Formula, Space group, Case, Functional, Remark, Result, experiment
wolframite-type ferric vanadate, P2/c, -, HISS, not the ground state, net magnetization 0.83 μ_B/atom, -
germanium(IV) sulfide (GeS₂), P4₂/nmc, "Ta-for-Ge substitution, 1-in-8 replacement", TASK, doubtful, computed widest band gap in the vicinity of the Fermi level 0.768 eV, undoped GeS2 (amorphous): optical gap = 3.15 eV
AgCaGe₂, -, "thin film exposing the (010) face, ~8 Å thick, indexed on the ordered crystal's axes", r2SCAN meta-GGA, -, work function φ 4.08 eV, -
NiPdPtCo, I-4m2, "(1 0 0)-oriented surface, 7.5 Å thick film", BLYP, -, electronic density of states near the Fermi level (within about 0.2 eV) 1.470 states/eV per atom; spin polarization near E_F -65.69 %; maximum atom-resolved spin moment 2.002 μ_B, -
Pb₈S₅Se₃, Cm, -, PBE0, -, computed widest band gap in the vicinity of the Fermi level 1.357 eV; computed E_LUMO − E_HOMO 1.357 eV, -
Al₃Fe₄V, P4/mmm, "Cu-for-Fe substitution (14-fold site), 1-in-16 replacement", r2SCAN meta-GGA, doubtful, electronic density of states near the Fermi level (within about 0.4 eV) 0.601 states/eV per atom; spin polarization near E_F -39.07 %; total spin moment m_s of the cell 6.4 μ_B; maximum atom-resolved spin moment 1.991 μ_B, -
Zr2S3, C2/m, "neutral Zr vacancy (site 3 of 3), 30-atom cell", TM, -, electronic density of states near the Fermi level (within about 0.4 eV) 0.347 states/eV per atom, -
MnCrVSi, F-43m, "(1 1 0)-oriented surface, 8.0 Å thick film", r2SCAN meta-GGA, doubtful, electronic density of states near the Fermi level (within about 0.2 eV) 0.535 states/eV per atom; spin polarization near E_F -22.95 %; maximum atom-resolved spin moment 3.001 μ_B, -
In2Al2N3Sb, Pm, "neutral In vacancy (site 2 of 4), 32-atom cell", DFT (PBEsol), doubtful, electronic density of states near the Fermi level (within about 0.4 eV) 0.138 states/eV per atom, -
NbHf₂Te₂, I4/mmm, "2D slab, 1 monolayer", r2SCAN+D3(BJ), -, work function φ 3.95 eV, -
ZnCd₂SeTe₂, Cm, "(0 1 0)-oriented surface, 4.4 Å thick film", HSE03, -, computed lowest direct bandgap 2.708 eV, -
Pt₂LaGe, Cmcm, "(0 0 1)-oriented surface, 12.5 Å thick film", r2SCAN+rVV10, -, work function φ 3.56 eV, -